Calculated properties

ωB97M-V (PySCF, def2-TZVPD) gives the insertion of AlCl into H3Si-OSiH3 an E_bind of the complex of 16.14 kJ/mol, an insertion barrier height of 54.46 kJ/mol and a reaction energy ΔE of -109.64 kJ/mol.

r²SCAN (PySCF) gives the Si(OH)₂ + H₃Si–OH insertion reaction an E_bind of the complex of 11.47 kJ/mol, an insertion barrier height of 13.79 kJ/mol and a reaction energy ΔE of -165.56 kJ/mol.

OrbMol (a learned potential, on PBE0 structures) gives the B(OH) + H₃Si–OH insertion reaction an E_bind of the complex of -21.41 kJ/mol, an insertion barrier height of 31.42 kJ/mol and a reaction energy ΔE of -243.45 kJ/mol.

CCSD(T) at the basis limit gives the insertion of CF2 into H3Si-Cl an E_bind of the complex of 5.12 kJ/mol, an insertion barrier height of 54.08 kJ/mol and a reaction energy ΔE of -87.15 kJ/mol.